Computed values

## InGaZnO4 in the amorphous state, O atom (bonded to 1 In, 1 Ga and 2 Zn; to 1 In, 1 Ga and 1 Zn without the defect; 3.62 Å from the defect) at interstitial H (charge +1; as a hydroxyl; nearest metals Ga at 2.4 Å, Zn at 2.6 Å, Ga at 2.6 Å, Ga at 3.1 Å and Zn at 3.1 Å)
HSE06 on r2SCAN geometries results
remark: such values missed their lab check; a learned potential made the glass
quadrupole coupling C_Q of ¹⁷O: -3.31 MHz